| Crystal | Symmetry | System | Theory | Theoretical smallest direct gap [eV] |
|---|---|---|---|---|
| RbNbCl6 (11-20) surface | No. 166 | t_film = 9.6 Å | HSE12s | 3.522 |